Calculations on the complex formed by a Mn atom occupying a Ga lattice site and a S atom occupying a N lattice site in wurtzite GaN [P6₃mc, No. 186] (charge +1, spin 2, about Cs symmetry, nucleus: Ga with 4 N at 1.94 to 1.96 Å, 3.29 Å from the atom with the most spin, mean of 2 alike) with DD-PBE0 on HSE06 geometries (remark: the isotropic part lacks core polarization) yield an A_iso(⁶⁹Ga) of 18.5 MHz and a Ga-69 dipolar hyperfine constant A_dip (A∥ = A_iso + 2A_dip) of 1.02 MHz.